Computed values

ωB97X-D3(BJ) predicts that gaseous Te(NH2)(NHtBu) (name: amido(tert-butylamido)tellurium) has a distance from the Te centre to the nearest ligand N atom of 1.990 Å, a longest center-to-ligand Te–N distance of 2.005 Å and a ∠N–Te–N of 106 degrees.